HSE06 on r2SCAN geometries run on a-InGaZnO4 cooled at a rate of 270 × 10¹² K/s, O atom (bonded to 2 In and 1 Ga; 3.17 Å from the defect) at an O vacancy holding one H (charge +1; as H on metal; the missing O was bonded to 2 In and 2 Zn; nearest metals In at 1.9 Å, In at 2.4 Å, Zn at 2.8 Å, Zn at 2.8 Å and Zn at 3.0 Å) (remark: such values missed their lab check; a learned potential made the glass) finished: oxygen-17 quadrupolar coupling C_Q = 6.22 MHz